Calculated properties

According to PBEsol ΔSCF on HSE06 geometries, a Hf atom (bonded to 6 O at 2.10 to 2.52 Å and 1 Hf at 3.81 Å; 1.9 Å from the defect's centre; 1.4 Å into the monoclinic HfO2 from the interface) at an O vacancy (charge -1; spin moment 1 μB; 1.5 Å into the monoclinic HfO2 from the interface) in a stack of layer of (001)-oriented m-HfO2 with an amorphous SiO2 underlayer (remark: atoms' shifts narrowly missed their lab check; one small model of the interface; the mean of any spin-split line; the frozen core made Hf's shifts 21% too large in test molecules) has a core-level Hf 4f binding-energy shift (relative to the same atom without the defect) of -1.68 eV.

According to HSE06 ΔSCF on r2SCAN geometries, beryllium at the hafnium position in monoclinic HfO2 [P21/c, monoclinic] (charge -2, atom: Hf with 7 O at 2.02 to 2.28 Å and 1 Be at 2.61 Å, 2.6 Å from the defect) (remark: such values missed their lab check, which had only other elements; the frozen core may make Hf's shifts 10 to 20% too large) has a core-level Hf 4f binding-energy shift (relative to the perfect crystal) of -0.34 eV.

According to LAK ΔSCF on r2SCAN geometries, a Hf atom (bonded to 5 O at 1.97 to 2.29 Å and 1 F at 2.10 Å; bonded to the added F; 3.0 Å into the monoclinic HfO2(010) from the electrode's outer plane) at interstitial F (2.6 Å into the monoclinic HfO2(010) from the electrode's outer plane) in a stack of m-HfO2(010) with TiN(001) top and bottom electrodes and 3.7 additional O atoms per nm² (remark: atoms' shifts narrowly missed their lab check; one small model of the interface; includes a wider rearrangement of the stack; the shift's zero is unsure by a few tenths of an eV; the frozen core made Hf's shifts 21% too large in test molecules) has a core-level Hf 4f binding-energy shift (relative to the mean line 3 to 5.5 Å from the metal in the monoclinic HfO2(010) without the defect) of -0.03 eV.

At the r2SCAN ΔSCF on HSE06 geometries level, a Hf atom (bonded to 6 O at 1.99 to 2.71 Å; 3.6 Å from the defect's centre; 0.7 Å into the amorphous HfO2 from the interface) at an O vacancy (charge +2; 4.1 Å into the amorphous HfO2 from the interface) in a stack of a-HfO2-coated a-Al2O3 (remark: atoms' shifts narrowly missed their lab check; one small model of the interface; the frozen core made Hf's shifts 21% too large in test molecules) shows a core-level Hf 4f binding-energy shift (relative to the same atom without the defect) of 0.78 eV.